Q: What does PBEsol on rescaled r²SCAN geometries give for B_i migration in niobium trialuminide (space group I4/mmm) (remark: not checked against measurements)?
A: The diffusion barrier in the (001) plane without zero-point correction is 2.21 eV and the activation energy for migration in the (001) plane including r2SCAN zero-point energy is 2.16 eV.

Q: What does RPBE on rescaled r²SCAN geometries give for F_i migration in Ni2Al3 (space group P-3m1) (remark: not checked against measurements; the barrier within one plane is at rougher settings; one hop wasn't confirmed by a DFT saddle, so a barrier may be higher; reaching this path from the most stable site may cost more)?
A: The diffusion barrier in the (001) plane without zero-point correction is 0.98 eV and the activation energy for migration in the (001) plane including r2SCAN zero-point energy is 0.95 eV.

Q: What does r2SCAN meta-GGA give for O_i migration in niobium subnitride (space group P-31m) (remark: not checked against measurements)?
A: The diffusion barrier in the (001) plane without zero-point correction is 1.73 eV and the migration energy E_m within the (001) plane including zero-point energy is 1.70 eV.